Simulation summary

Within r2SCAN, Cd diffusion along the Σ5 (310)[001] symmetric tilt grain boundary in fcc Cu (remark: this method missed its lab check; may depend on the cell's width) is found to have an activation enthalpy of diffusion in the [001] direction, including any defect formation enthalpy of 1.68 eV, an activation energy difference relative to bulk diffusion, along the easiest direction of -0.04 eV and a Qgb,min − Q_bulk + E_seg of -1.06 eV.